First-principles data

## LuCoIr2B2 (Cmmm)
DFT-r2SCAN results
field gradient Vzz (B): -0.36 ×10²¹ V/m²
quadrupole coupling size (B): 0.350 MHz
highest NQR line (B): 0.176 MHz

## defect chalcopyrite HgAl2Se4 (I-4)
DFT-r2SCAN results
field gradient Vzz (Hg): 6.11 ×10²¹ V/m²
field gradient's asymmetry (Hg): 0.00
quadrupole coupling size (Hg): 57.2 MHz
highest NQR line (Hg): 28.6 MHz

## rhombohedral PbHgBr2 (R-3m)
r2SCAN+rVV10 results
field gradient Vzz (Hg): -0.66 ×10²¹ V/m²
field gradient's asymmetry (Hg): 0.00
quadrupole coupling size (Hg): 6.14 MHz
highest NQR line (Hg): 3.07 MHz

## orthorhombic PtAuZn2 (Cmmm)
DFT-r2SCAN results
field gradient Vzz (Pt): 10.2 ×10²¹ V/m²
field gradient's asymmetry (Pt): 0.47
field gradient Vzz (Au): -17.4 ×10²¹ V/m²
field gradient's asymmetry (Au): 0.52
quadrupole coupling size (Au): 230 MHz
highest NQR line (Au): 120 MHz

## tetragonal Pd5Cu2Au (I4/mmm)
DFT-r2SCAN results
field gradient Vzz (Au): -4.57 ×10²¹ V/m²
field gradient's asymmetry (Au): 0.00
quadrupole coupling size (Au): 60.4 MHz
highest NQR line (Au): 30.2 MHz

## Nb4Ru4Ir (I4/mmm)
DFT-r2SCAN results
field gradient Vzz (Ir): -8.22 ×10²¹ V/m²
field gradient's asymmetry (Ir): 0.00
quadrupole coupling size (Ir): 162 MHz
highest NQR line (Ir): 81.1 MHz

## cubic Cs2RbMgF6 (Fm-3m)
DFT-r2SCAN results
field gradient Vzz (Cs): -1.29 ×10²¹ V/m²
field gradient's asymmetry (Cs): 0.00
quadrupole coupling size (Cs): 0.107 MHz
highest NQR line (Cs): 0.023 MHz
field gradient Vzz (Rb): 0.187 ×10²¹ V/m²
field gradient's asymmetry (Rb): 0.00

## tetragonal MoPt3Zn2 (P4/mmm)
DFT-r2SCAN results
field gradient Vzz (Mo): 0.34 ×10²¹ V/m²
field gradient's asymmetry (Mo): 0.00
quadrupole coupling size (Mo): 0.182 MHz
highest NQR line (Mo): 0.055 MHz